{"formula": "Rh₃PtGe₄", "sg": "Pm, no. 6", "xc": "revTPSS", "ρ [g/cm^3]": 10.90, "density of states at the Fermi energy [per eV per atom]": 0.25}
{"formula": "Ni2RhGe3", "sg": "Cmmm", "case": "(010) surface, no spin", "xc": "DFT (r2SCAN)", "work function Φ [eV]": 4.56}